DFT results

| Compound | Symmetry | Case | Functional | Remark | Surface energy σ [J/m^2] |
|---|---|---|---|---|---|
| Hf<sub>5</sub>NbFe<sub>4</sub>(101) | P4/mmm | film 6.1 angstroms in thickness | PET-OMat-S (machine-learned potential) | - | 2.29 |
| BaCaLa(100) | P4/nmm | film 7.8 angstroms in thickness | HSE06 | doubtful: it includes the strain energy of another functional's geometry | 0.51 |
| chalcopyrite Ga<sub>0.5</sub>Al<sub>0.5</sub>As(110) | - | film 14.0 angstroms in thickness | HSE06 | - | 0.76 |
| Co2Pt2Ni3 | R-3m | (11-20) surface, 5.2 Å film | EAM (force field) | - | 2.40 |
| AuIn<sub>2</sub>Sn<sub>2</sub>Sb(11-20) | R-3m | film 10.8 angstroms in thickness | r2SCAN+SOC | doubtful: it includes the strain energy of another functional's geometry | 0.30 |
| Ag<sub>3</sub>Cu<sub>2</sub>Al<sub>3</sub>(11-20) | P3m1 | film 4.3 angstroms in thickness | LDA | doubtful: it includes the strain energy of another functional's geometry | 1.49 |
| Sc<sub>5</sub>PtIn<sub>4</sub>(101) | P4/mmm | film 9.6 angstroms in thickness | SG4 | doubtful: it includes the strain energy of another functional's geometry | 1.45 |
| CaAuInGa(100) | C2/m | film 10.4 angstroms in thickness | HSE06 | doubtful: it includes the strain energy of another functional's geometry | 0.76 |
| Hf4Pd | I4/mmm | (110) surface, 9.0 Å film | MACE-MPA-0 (machine-learned potential) | - | 1.60 |
| La<sub>3</sub>InGe(110) | Fmmm | film 11.6 angstroms in thickness | MACE-MPA-0 (machine-learned potential) | - | 0.95 |
| HfCuZn(11-20) | P-6m2 | film 10.7 angstroms in thickness | r2SCAN+SOC | - | 1.93 |
| Ta<sub>5</sub>Mo<sub>2</sub>(001) | C2/m | film 21.5 angstroms in thickness | HSE06 | doubtful: it includes the strain energy of another functional's geometry | 3.20 |
| Ti<sub>2</sub>Ta<sub>2</sub>C<sub>3</sub>(001) | C2/m | film 5.2 angstroms in thickness | r2SCAN | - | 2.40 |
| FePt<sub>2</sub>Ni(100) | I-4m2 | film 3.7 angstroms in thickness | PBEsol+SOC | doubtful: it includes the strain energy of another functional's geometry | 2.32 |
| La6GaSn2 | P-62m | (10-10) surface, 21.2 Å film | PET-OMAD-S (machine-learned potential) | - | 0.69 |
| ZrIr<sub>6</sub>Al<sub>5</sub>(010) | Cmmm | film 18.8 angstroms in thickness | PBEsol | - | 2.42 |
| CoNi<sub>2</sub>Ga<sub>3</sub>(101) | P4/mmm | film 10.7 angstroms in thickness | optPBE-vdW | doubtful: it includes the strain energy of another functional's geometry | 1.56 |
| Zr<sub>2</sub>PtGe(010) | P2<sub>1</sub>/m | film 3.9 angstroms in thickness | MS0 | doubtful: it includes the strain energy of another functional's geometry | 1.93 |
| LaPd<sub>2</sub>SbP(100) | P4/nmm | film 6.7 angstroms in thickness | PET-OMat-S (machine-learned potential) | - | 0.80 |
| Pd2Zn5 | P4/mbm | (100) surface, 13.1 Å film | OFR2 | doubtful: it includes the strain energy of another functional's geometry | 1.28 |
| LaY2In | I-4m2 | (100) surface, 9.5 Å film | MACE-MPA-0 (machine-learned potential) | - | 0.86 |
| CdHg2Te3 | F222 | (110) surface, 9.0 Å film | PBEsol | - | 0.18 |
| ZnGeO<sub>3</sub> ilmenite(10-11) | - | film 16.5 angstroms in thickness | LDA | doubtful: it includes the strain energy of another functional's geometry | 1.91 |
| FrCuO | Cmcm | (100) surface, 12.2 Å film | PET-MAD-S 1.6 (machine-learned potential) | - | 0.23 |
| Ca2Ni2Zn | Immm | (100) surface, 8.2 Å film | PET-OMat-S (machine-learned potential) | - | 0.85 |
| La<sub>3</sub>RhIn<sub>3</sub>Sn<sub>2</sub>(10-10) | P-62m | film 19.9 angstroms in thickness | rev-vdW-DF2 | doubtful: it includes the strain energy of another functional's geometry | 0.87 |
| Ga6PAs5 | C2 | (100) surface, 17.9 Å film | PBEsol | - | 0.70 |
| Pd8Si2P | C2/m | (110) surface, 11.6 Å film | PBEsol | - | 1.77 |
| In<sub>2</sub>V<sub>2</sub>O<sub>7</sub>(110) | C2/m | film 5.1 angstroms in thickness | r2SCAN | doubtful | 1.03 |
| IrCo2Al | P4/mmm | (110) surface, 5.5 Å film | PBEsol | - | 2.76 |
| YbAu<sub>2</sub>Si<sub>2</sub>(100) | I4/mmm | film 4.3 angstroms in thickness | r2SCAN | - | 1.09 |
| SbTeSe(100) | C2/m | film 18.8 angstroms in thickness | PBEsol | - | 0.18 |